Computed values

Rh2Ca2Sb [C2/c, No. 15], (100) slab, 4.8 Å film; hybrid DFT (HSE06); work function φ: 3.14 eV
rhodium diantimonide [P21/c, No. 14], (001) slab, 9.0 Å film; DFT (LDA); theoretical band gap Eg: 0.00 eV
CuPd2Hf [P4/mmm, No. 123]; PET-OMat-S (machine-learned potential) (remark: without LO-TO splitting); highest phonon wavenumber at q = 0 (without LO–TO splitting): 210 cm^-1
SnGaAg2Sr [I4mm, No. 107]; hybrid DFT (HSE06); DOS within ~0.4 eV of EF: 0.363 states/eV per atom